Calculated properties

Q: What does r²SCAN give for Co$_2$Ir$_2$CuRu$_2$ (Pm) (keeping the Co$_2$Ni$_2$CuRu$_2$ lattice)?
A: The total magnetic moment per atom is 0.58 Bohr magnetons per atom.

Task: estimate the r²SCAN+rVV10 result for CuMn2InTe4 (I-42m).
Answer: total magnetic moment per atom 0.00 Bohr magnetons per atom

Q: What does GGA-PBEsol give for LiCoF$_4$ (Cmmm) (remark: not the ground state)?
A: The total magnetic moment per atom is 0.00 Bohr magnetons per atom.

Q: What does PBEsol+SOC give for CrFe$_2$Ni$_5$ (I4/mmm) (remark: doubtful)?
A: The total magnetic moment per atom is 0.65 Bohr magnetons per atom.

Task: estimate the r²SCAN result for CoPt$_7$ (Fm-3m) (antiferromagnetic order between adjacent (111) planes) (remark: doubtful).
Answer: total magnetic moment per atom 0.00 Bohr magnetons per atom

Q: What does r²SCAN+rVV10 give for Fe6CSi2 (P-62m) (spins ferromagnetic)?
A: The total magnetic moment per atom is 1.41 Bohr magnetons per atom.

Task: estimate the HSE result for Hf$_4$NbMoSe$_6$Te$_6$ (P1).
Answer: total magnetic moment per atom 0.07 Bohr magnetons per atom

Q: What does r²SCAN give for VFe5Al4 (P4/mmm)?
A: The total magnetic moment per atom is 0.23 Bohr magnetons per atom.

Task: estimate the DFT-LDA result for IrMn (P4/mmm) (+1.5% biaxial strain in the (001) plane, other dimensions held).
Answer: total magnetic moment per atom 0.00 Bohr magnetons per atom

Q: What does DFT-LDA give for VCo$_2$ (Immm)?
A: The total magnetic moment per atom is 0.32 Bohr magnetons per atom.

Task: estimate the DFT-LDA result for MnPd$_8$ (I4/mmm) (FM).
Answer: total magnetic moment per atom 0.54 Bohr magnetons per atom

Q: What does WC give for UNi$_5$Si$_3$ (P4/mmm)?
A: The total magnetic moment per atom is 0.00 Bohr magnetons per atom.

Q: What does GGA-PBEsol give for Sn$_2$CrTe$_2$F$_2$ (P-4m2) (biaxial ε$_∥$ = +4.5%, (001) plane) (remark: not the ground state)?
A: The total magnetic moment per atom is 0.00 Bohr magnetons per atom.

Q: What does r²SCAN give for Cr$_5$Ir (P4/mmm) (remark: doubtful)?
A: The total magnetic moment per atom is 0.43 Bohr magnetons per atom.

Task: estimate the DD-r²SCANH result for Ba$_2$CrNbO$_6$ (Fm-3m) (remark: not the ground state).
Answer: total magnetic moment per atom 0.30 Bohr magnetons per atom

Task: estimate the r²SCAN result for CrPt (Pmma).
Answer: total magnetic moment per atom 0.00 Bohr magnetons per atom